[HSEsol+SOC] 1T-TaS2 in P-3m1, #164: mean density of states in a window of roughly ±0.4 eV centred on EF = 0.402 states/eV per atom
[r2SCAN] Y3Fe4Si4 in I-43m, neutral Y vacancy, 33-atom cell: mean density of states in a window of roughly ±0.4 eV centred on EF = 0.851 states/eV per atom
[HISS] Ba2AgZn3Sb4 in C222, #21, Pb_Sb (site 1 of 3), 1 out of 12: mean density of states in a window of roughly ±0.4 eV centred on EF = 0.199 states/eV per atom
[r2SCAN] Mn7Fe in Fm-3m, V substituting for Mn (next to 12 Mn), 1 in 28 (remark: doubtful): mean density of states in a window of roughly ±0.4 eV centred on EF = 0.819 states/eV per atom